Calculated properties

r²SCAN predicts that MnPd (space group P4/mmm) has a calculated band gap of 0.00 eV. r²SCAN predicts that LaY5As6 (space group C2/m) (+2% biaxial strain in the (010) plane) has a longest As bond length in the first coordination shell of 3.063 Å and an out-of-plane strain normal to (010) of -1.158 %. HSE06 predicts that Zr2CuAsP (space group P3m1) (at 10 GPa) has a calculated band gap of 0.00 eV. r²SCAN gives AuPt4Ti5 (space group P4/mmm) an a-axis lattice constant of 2.823 Å, a unit-cell edge length c of 19.48 Å, a ρ of 13.01 g/cm3 and a mean nearest-neighbour (NN) spacing of 2.773 Å. HSE06 gives SnCdMg4S6 (space group P2/m) a volume of 19.2 Å³/atom. WC gives niobium diphosphide (space group C2/m) (+3% biaxial strain in the (001) plane) a volume of 16.4 Å³/atom. r²SCAN gives SnAg2BaSe4 (space group P2) a ΔHf of -0.76 eV atom⁻¹. M08-SO gives pyrochlore bismuth stannate (+1% uniaxial strain along [110]) a threshold energy for strong absorption (10 per micrometer) of 7.128 eV, a 589 nm reflectivity of 11.36 %, a refractive index n (λ = 589 nm) of 2.017, an optical extinction coefficient at a wavelength of 589 nm of 0.000, a refractive index n (λ = 193 nm) of 2.524 and an optical extinction coefficient at a wavelength of 193 nm of 0.000. r²SCAN predicts that Li6TaBiO8 (space group Fmm2) (-1% uniaxial strain along [010]) has an effective mass of electrons of 1.09 mₑ. HSE06 predicts that PbFCl-type ErOCl has a calculated band gap of 3.79 eV. LDA gives Pd2GeS6 (space group C2/m) a median of the optical transition energies of 2.292 eV and a hole conductivity effective mass (directional harmonic mean) of 1.069 mₑ. r2SCAN+D3(BJ) predicts that B5PAs3Sb (space group R3m) (-1% biaxial strain in the (0001) plane) has an effective mass of electrons of 0.30 mₑ. PBEsol+DMFT predicts that Ba3MnSb2O6 (space group P-3m1) (at 3 GPa) has a largest long-lived d-shell local moment in the paramagnetic state of 4.737 μ_B and a largest instantaneous d-shell magnetic moment of 4.766 μ_B. r²SCAN gives MgScRhPt (space group P42/mmc) (remark: doubtful) an energy relative to the F-43m ordering of -13.64 meV atom⁻¹. r²SCAN predicts that Na2ZnSnTe4 (space group I-4) has a calculated minimum direct energy gap of 1.596 eV. PET-MAD-S 1.6 (machine-learned potential) predicts that wurtzite-kesterite ZnAg2SiS4 (at 3 GPa) has a volume of 20.0 Å³/atom.